First-principles data

compound  space group  theory  net spin moment [μ_B/atom]
tetragonal Ac2CuO4  I4/mmm, #139  DFT (r2SCAN)  0.00